{"formula": "Ca3Mg2Zn2 intermetallic", "sg": "No. 12", "xc": "r²SCAN", "imaginary dielectric function ε2 (interband only) at 0.5 eV": 86, "imaginary dielectric function ε2 (interband only) at 0.75 eV": 59, "imaginary dielectric function ε2 (interband only) at 1 eV": 35, "imaginary dielectric function ε2 (interband only) at 1.25 eV": 24, "imaginary dielectric function ε2 (interband only) at 1.5 eV": 14, "imaginary dielectric function ε2 (interband only) at 2 eV": 6.5}
{"formula": "Ca3Pd9AuB2 (calcium palladium gold boride)", "sg": "No. 164", "xc": "r²SCAN", "imaginary dielectric function ε2 (interband only) at 0.5 eV": 29, "imaginary dielectric function ε2 (interband only) at 0.75 eV": 30, "imaginary dielectric function ε2 (interband only) at 1 eV": 24, "imaginary dielectric function ε2 (interband only) at 1.25 eV": 23, "imaginary dielectric function ε2 (interband only) at 1.5 eV": 29, "imaginary dielectric function ε2 (interband only) at 2 eV": 22}
{"formula": "Ca2MgZn4Ga3 intermetallic", "sg": "No. 115", "xc": "r²SCAN", "imaginary dielectric function ε2 (interband only) at 0.5 eV": 70, "imaginary dielectric function ε2 (interband only) at 0.75 eV": 29, "imaginary dielectric function ε2 (interband only) at 1 eV": 20, "imaginary dielectric function ε2 (interband only) at 1.25 eV": 13, "imaginary dielectric function ε2 (interband only) at 1.5 eV": 14, "imaginary dielectric function ε2 (interband only) at 2 eV": 14}
{"formula": "Y6Te5Se", "sg": "No. 12", "xc": "r2SCAN+rVV10", "imaginary dielectric function ε2 (interband only) at 0.5 eV": 50, "imaginary dielectric function ε2 (interband only) at 0.75 eV": 62, "imaginary dielectric function ε2 (interband only) at 1 eV": 44, "imaginary dielectric function ε2 (interband only) at 1.25 eV": 20, "imaginary dielectric function ε2 (interband only) at 1.5 eV": 10, "imaginary dielectric function ε2 (interband only) at 2 eV": 5.1}
{"formula": "Fe", "sg": "Cmcm", "xc": "r²SCAN", "imaginary dielectric function ε2 (interband only) at 0.5 eV": 14, "imaginary dielectric function ε2 (interband only) at 0.75 eV": 14, "imaginary dielectric function ε2 (interband only) at 1 eV": 14, "imaginary dielectric function ε2 (interband only) at 1.25 eV": 14, "imaginary dielectric function ε2 (interband only) at 1.5 eV": 16, "imaginary dielectric function ε2 (interband only) at 2 eV": 19}
{"formula": "Mg6CuZn intermetallic", "sg": "No. 139", "xc": "r²SCAN", "imaginary dielectric function ε2 (interband only) at 3 eV": 3.2, "imaginary dielectric function ε2 (interband only) at 5 eV": 1.2}
{"formula": "Mg2Rh2As (magnesium rhodium arsenide)", "sg": "No. 127", "xc": "r²SCAN", "imaginary dielectric function ε2 (interband only) at 3 eV": 12, "imaginary dielectric function ε2 (interband only) at 5 eV": 6.5}
{"formula": "SrIn5Ga intermetallic", "sg": "No. 123", "xc": "r²SCAN", "imaginary dielectric function ε2 (interband only) at 3 eV": 9.8, "imaginary dielectric function ε2 (interband only) at 5 eV": 2.8}
{"formula": "La2Pt4Ga3Sb (lanthanum platinum gallium antimonide)", "sg": "No. 115", "xc": "r²SCAN", "imaginary dielectric function ε2 (interband only) at 3 eV": 8.2, "imaginary dielectric function ε2 (interband only) at 5 eV": 8.4}
{"formula": "Ag2Al", "sg": "Pnma", "xc": "r²SCAN", "imaginary dielectric function ε2 (interband only) at 0.5 eV": 44, "imaginary dielectric function ε2 (interband only) at 0.75 eV": 20, "imaginary dielectric function ε2 (interband only) at 1 eV": 12, "imaginary dielectric function ε2 (interband only) at 1.25 eV": 12, "imaginary dielectric function ε2 (interband only) at 1.5 eV": 17, "imaginary dielectric function ε2 (interband only) at 2 eV": 14}
{"formula": "YAuGa5", "sg": "P4/mmm", "xc": "r²SCAN", "imaginary dielectric function ε2 (interband only) at 3 eV": 14, "imaginary dielectric function ε2 (interband only) at 5 eV": 6.8}
{"formula": "PdPtCu3 intermetallic", "sg": "No. 12", "xc": "r²SCAN", "imaginary dielectric function ε2 (interband only) at 3 eV": 10, "imaginary dielectric function ε2 (interband only) at 5 eV": 5.3}
{"formula": "Nb5SiB2 T2 phase", "xc": "r²SCAN", "imaginary dielectric function ε2 (interband only) at 0.5 eV": 44, "imaginary dielectric function ε2 (interband only) at 0.75 eV": 46, "imaginary dielectric function ε2 (interband only) at 1 eV": 41, "imaginary dielectric function ε2 (interband only) at 1.25 eV": 33, "imaginary dielectric function ε2 (interband only) at 1.5 eV": 29, "imaginary dielectric function ε2 (interband only) at 2 eV": 22}
{"formula": "Ba2AgAl intermetallic", "sg": "No. 11", "xc": "r²SCAN", "imaginary dielectric function ε2 (interband only) at 0.5 eV": 50, "imaginary dielectric function ε2 (interband only) at 0.75 eV": 36, "imaginary dielectric function ε2 (interband only) at 1 eV": 22, "imaginary dielectric function ε2 (interband only) at 1.25 eV": 20, "imaginary dielectric function ε2 (interband only) at 1.5 eV": 18, "imaginary dielectric function ε2 (interband only) at 2 eV": 14}
{"formula": "Y3PdGa3Si2 (yttrium palladium gallium silicide)", "sg": "No. 189", "xc": "r²SCAN", "imaginary dielectric function ε2 (interband only) at 0.5 eV": 29, "imaginary dielectric function ε2 (interband only) at 0.75 eV": 22, "imaginary dielectric function ε2 (interband only) at 1 eV": 18, "imaginary dielectric function ε2 (interband only) at 1.25 eV": 22, "imaginary dielectric function ε2 (interband only) at 1.5 eV": 24, "imaginary dielectric function ε2 (interband only) at 2 eV": 23}
{"formula": "SrRhIrP2 (strontium rhodium iridium phosphide)", "sg": "No. 119", "xc": "r²SCAN", "imaginary dielectric function ε2 (interband only) at 3 eV": 9.2, "imaginary dielectric function ε2 (interband only) at 5 eV": 7.2}
{"formula": "Y3Mn2N6 (yttrium manganese nitride)", "sg": "No. 139", "xc": "r²SCAN", "imaginary dielectric function ε2 (interband only) at 3 eV": 6.8, "imaginary dielectric function ε2 (interband only) at 5 eV": 6.5}
{"formula": "BiNbSe2 (bismuth niobium selenide)", "sg": "No. 166", "xc": "r²SCAN", "imaginary dielectric function ε2 (interband only) at 3 eV": 6.7, "imaginary dielectric function ε2 (interband only) at 5 eV": 6.7}
{"formula": "YPd2Ga", "sg": "Pnma", "xc": "r²SCAN", "imaginary dielectric function ε2 (interband only) at 3 eV": 12, "imaginary dielectric function ε2 (interband only) at 5 eV": 5.9}
{"formula": "Y3Ru intermetallic", "sg": "No. 63", "xc": "r²SCAN", "imaginary dielectric function ε2 (interband only) at 3 eV": 15, "imaginary dielectric function ε2 (interband only) at 5 eV": 4.9}
{"formula": "SrLa2Rh4As4 (strontium lanthanum rhodium arsenide)", "sg": "No. 47", "xc": "r²SCAN", "imaginary dielectric function ε2 (interband only) at 3 eV": 10, "imaginary dielectric function ε2 (interband only) at 5 eV": 7.9}
{"formula": "Fe3Al2Ge (iron aluminum germanide)", "sg": "No. 194", "xc": "r²SCAN", "imaginary dielectric function ε2 (interband only) at 0.5 eV": 41, "imaginary dielectric function ε2 (interband only) at 0.75 eV": 33, "imaginary dielectric function ε2 (interband only) at 1 eV": 30, "imaginary dielectric function ε2 (interband only) at 1.25 eV": 30, "imaginary dielectric function ε2 (interband only) at 1.5 eV": 24, "imaginary dielectric function ε2 (interband only) at 2 eV": 21}
{"formula": "Mo2MnFe3 intermetallic", "sg": "No. 194", "xc": "r²SCAN", "imaginary dielectric function ε2 (interband only) at 0.5 eV": 99, "imaginary dielectric function ε2 (interband only) at 0.75 eV": 79, "imaginary dielectric function ε2 (interband only) at 1 eV": 55, "imaginary dielectric function ε2 (interband only) at 1.25 eV": 49, "imaginary dielectric function ε2 (interband only) at 1.5 eV": 43, "imaginary dielectric function ε2 (interband only) at 2 eV": 33}
{"formula": "CaPt4Si2 (calcium platinum silicide)", "sg": "No. 136", "xc": "r²SCAN", "imaginary dielectric function ε2 (interband only) at 0.5 eV": 69, "imaginary dielectric function ε2 (interband only) at 0.75 eV": 43, "imaginary dielectric function ε2 (interband only) at 1 eV": 23, "imaginary dielectric function ε2 (interband only) at 1.25 eV": 17, "imaginary dielectric function ε2 (interband only) at 1.5 eV": 16, "imaginary dielectric function ε2 (interband only) at 2 eV": 22}
{"formula": "Er6Ni2Sn", "sg": "Immm", "xc": "r²SCAN", "imaginary dielectric function ε2 (interband only) at 0.5 eV": 75, "imaginary dielectric function ε2 (interband only) at 0.75 eV": 48, "imaginary dielectric function ε2 (interband only) at 1 eV": 36, "imaginary dielectric function ε2 (interband only) at 1.25 eV": 28, "imaginary dielectric function ε2 (interband only) at 1.5 eV": 23, "imaginary dielectric function ε2 (interband only) at 2 eV": 18}
{"formula": "LaBiS (lanthanum bismuth sulfide)", "sg": "No. 139", "xc": "r2SCAN+rVV10", "imaginary dielectric function ε2 (interband only) at 3 eV": 9.4, "imaginary dielectric function ε2 (interband only) at 5 eV": 7.6}
{"formula": "Ca2Zn7", "sg": "R-3m", "xc": "r²SCAN", "imaginary dielectric function ε2 (interband only) at 3 eV": 9.8, "imaginary dielectric function ε2 (interband only) at 5 eV": 5.3}
{"formula": "SrCuSi (strontium copper silicide)", "sg": "No. 194", "xc": "r²SCAN", "imaginary dielectric function ε2 (interband only) at 0.5 eV": 1.3, "imaginary dielectric function ε2 (interband only) at 0.75 eV": 4.6, "imaginary dielectric function ε2 (interband only) at 1 eV": 23, "imaginary dielectric function ε2 (interband only) at 1.25 eV": 31, "imaginary dielectric function ε2 (interband only) at 1.5 eV": 17, "imaginary dielectric function ε2 (interband only) at 2 eV": 7.3}
{"formula": "Co5Ge7", "sg": "I4mm", "xc": "r²SCAN", "imaginary dielectric function ε2 (interband only) at 3 eV": 15, "imaginary dielectric function ε2 (interband only) at 5 eV": 19}
{"formula": "LaPd6In intermetallic", "sg": "No. 123", "xc": "r²SCAN", "imaginary dielectric function ε2 (interband only) at 3 eV": 15, "imaginary dielectric function ε2 (interband only) at 5 eV": 7.8}
{"formula": "MgHf3Ir4", "sg": "R-3m", "xc": "r²SCAN", "imaginary dielectric function ε2 (interband only) at 0.5 eV": 45, "imaginary dielectric function ε2 (interband only) at 0.75 eV": 24, "imaginary dielectric function ε2 (interband only) at 1 eV": 16, "imaginary dielectric function ε2 (interband only) at 1.25 eV": 16, "imaginary dielectric function ε2 (interband only) at 1.5 eV": 17, "imaginary dielectric function ε2 (interband only) at 2 eV": 13}
{"formula": "LaMgZr2 intermetallic", "sg": "No. 99", "xc": "r²SCAN", "imaginary dielectric function ε2 (interband only) at 0.5 eV": 88, "imaginary dielectric function ε2 (interband only) at 0.75 eV": 62, "imaginary dielectric function ε2 (interband only) at 1 eV": 48, "imaginary dielectric function ε2 (interband only) at 1.25 eV": 40, "imaginary dielectric function ε2 (interband only) at 1.5 eV": 35, "imaginary dielectric function ε2 (interband only) at 2 eV": 23}